{"compound": "cluster of 6 Ag atoms on the bare RuAl(110) surface", "system": "lowest in energy among the flat-lying isomers", "method": "PBEsol", "shortest intracluster Ag–Ag distance [Å]": 2.84, "shortest interatomic distance to Ru in the surface [Å]": 2.63, "total Bader charge of the cluster [e]": -1.03, "net spin magnetization of the cluster by Hirshfeld partitioning [Bohr magnetons]": 0.0, "cluster adhesion energy referenced to the unrelaxed gas-phase cluster in its supported shape (positive means bound) [eV]": 9.34}